First-principles data

Calculations on cleavage through a sheet of Bi on Cu sites in the (111) plane of Cu in Fm-3m (18.09 Bi per nm² or 1 per primitive cell of the plane, neutral cell, cut between atomic planes 2.06 Å apart) with r2SCAN+rVV10 on r2SCAN geometries (remark: not checked against measurements; the guests by themselves already part the crystal) yield a Griffith work of fracture after relaxation (both fracture surfaces together) of 1.495 J m⁻².
With RPBE on rescaled r2SCAN geometries, we obtain for cleavage through a sheet of Ag on Mo sites in the (100) plane of Mo in Im-3m (2.52 Ag per nm² or 1 per 4 primitive cells of the plane, neutral cell, cut between atomic planes 1.58 Å apart) (remark: not checked against measurements; may be of another magnetic state) a Griffith work of fracture after relaxation (both fracture surfaces together) of 4.83 J m⁻².